First-principles data

Calculations on the etch step *HfBr + HBr(g) → *HfBr-Br + H (on 1 O) (HBr splitting its H-Br bond; once the site has reacted with 1 HBr) on pristine amorphous HfO2 surface (1.19 nm^2 surface supercell) with r2SCAN+rVV10 (remark: not checked against measurements; a barrierless path may exist; a lower path may exist; one patch of a glass that a learned potential made) yield a forward activation barrier starting from the adsorbed reactant of 0.76 eV and an energy of the TS referenced to the separated reactants of 0.05 eV.

With HSE06 ΔSCF on r2SCAN+rVV10 geometries, we obtain for a C atom (bonded to 3 H and N; one of 4 alike) of intact adsorbed SiMe2(NMe2)2 on amorphous Al2O3 with 7.2 OH groups/nm² (adsorption density 0.90 nm⁻²) (remark: not checked against measurements; one small patch, and a learned potential made the glass; the surface is metastable, as it has a lower form) a C 1s binding energy shift relative to C bonded to 3 H and one N in gas-phase SiMe2(NMe2)2 of 0.27 eV.

Calculations on a vacuum-separated ZrO2 (111) slab containing 2 cation planes and constructed from the non-centrosymmetric orthorhombic structure (space group Pca2_1) (polar c axis, OH⁻ groups added to the positive face and H⁺ ions to the negative face, 1 of each per 46 Å² surface cell) with one-shot HSE06 on r2SCAN+rVV10 orbitals and geometries (remark: not checked against measurements; sensitive to the arrangement of H; the k-mesh can miss a band edge) yield an ionization potential (IP) on the positive-polarization side of 7.32 eV, an ionization potential of the negatively polarized surface of 6.99 eV, an electron affinity χ of the positively poled surface of 2.08 eV, a χ (P⁻ surface) of 1.76 eV and a calculated VBM–CBM gap (counting any surface states) of 5.23 eV.

Calculations on Pca2₁ ZrO2 with 6.25% Ta on cation sites and 3.12% N on anion sites (0 GPa, Zr30Ta2O62N2 quasirandom supercell, single configuration) with PBEsol (remark: not checked against measurements) yield a mean optical dielectric constant of 5.70.

With LAK on r2SCAN geometries, we obtain for a Ga atom (bonded to 4 O at 1.83 to 1.90 Å) in amorphous InGaZnO4 (defect-free, quenched sample 1) (remark: such values missed their lab check; a learned potential made the glass) a ⁷¹Ga quadrupolar coupling constant C_Q of -15.9 MHz.

With RPBE//rev-vdW-DF2, we obtain for the elementary step Al(CH3)Cl* + * → AlCl* + CH3* on Al-terminated Al3Ta(110) (remark: this method puts whole depositions too far uphill) a reaction energy for separately adsorbed reactants and products of 0.61 eV.

Calculations on wurtzite AlN with 16.7% Ca and 16.7% Si on the cation sublattice ((0001) film, biaxial strain ε = -2%, one quasi-random cation arrangement in an Al32Ca8Si8N48 cell) with LDA (remark: the same calculation in r2SCAN+rVV10 missed its lab check; functionals disagree widely) yield a squared thickness-mode coupling factor k_t² of 2.8 %.

Calculations on wurtzite ZnO with hafnium substituted on 2.08% of cation sites and a compensating cation-vacancy concentration of 2.08% of cation sites (0 GPa, Zn46HfO48 quasirandom supercell, single configuration) with r2SCAN+rVV10 (remark: not checked against measurements) yield an ε11^S (static, ⊥ c) of 8.85 and a static relative permittivity εr along c at constant strain of 10.40.

Calculations on SiCl2(a) → SiCl(a) + Cl(a) on the (110) face of CsCl-prototype RuSi terminated by both Ru and Si with harmonic transition-state theory on r2SCAN+rVV10//rev-vdW-DF2 (remark: the same calculation in rev-vdW-DF2 missed its lab check on barriers) yield a log10 of the forward rate coefficient in s⁻¹ at 200 °C of 6.4, a log10 of the forward rate coefficient in s⁻¹ at 300 °C of 7.4, a log10 of the forward rate coefficient in s⁻¹ at 400 °C of 8.2, a log10 of the reverse rate coefficient in s⁻¹ per surface site at 300 °C, for unit coverages of the reacting species of 10.7 and a log10 of the reactive sticking coefficient at 300 °C of 0.0.

With RPBE on rescaled r2SCAN geometries, we obtain for O_i in tungsten (#229) (lowest-energy site, O coordinated by 4 W, relative to gas-phase O2) (remark: the same calculation in r2SCAN missed its lab check on heats of solution) an E_sol (no ZPE) of 1.21 eV and an E_sol incl. r2SCAN ZPE of 1.28 eV.

Calculations on an isolated P⁰–Ga⁰ atom pair (lowest electronic state found, head-on collision, vs. center-of-mass energy) with scalar-relativistic MP2 (remark: not checked against measurements) yield a distance of closest approach at 1000 eV of 0.4844 Å and a distance of closest approach at 3000 eV of 0.3221 Å.

Calculations on substitutional Hf at a lattice site 2.2 Å below the stepped Rh(211) surface with RPBE on rescaled rev-vdW-DF2 geometries (remark: the same calculation in rev-vdW-DF2 missed its lab check on pure metals) yield a substitution energy E_sub (Hf on the Rh site, elemental solid reference states) of -2.75 eV and a ΔE_seg (this site minus the equivalent site at 4.5 Å depth) of -0.55 eV.